Computed values

Calculations on the (110) face of MoCr4 (I4/m, #87) (9.1 Å thick film) with r2SCAN meta-GGA yield an average nearest-neighbour interatomic distance of 2.364 Å and a film thickness t from the outermost nuclear positions of 7.949 Å.
With r2SCAN meta-GGA, we obtain for the (110) face of AgZnTe2 (I-42d, #122) (4.4 Å thick film) an average nearest-neighbour interatomic distance of 2.584 Å, a film thickness t from the outermost nuclear positions of 2.818 Å and a closest atom–atom distance of 2.543 Å.